Calculated properties

* In2GaAlAs4 [P3m1], on the lattice of In2GaAlP4: M06-SX theoretical band-gap energy 1.3 eV
* Rh₈CuAu [#83]: DFT-r2SCAN V/N 14 Å³/atom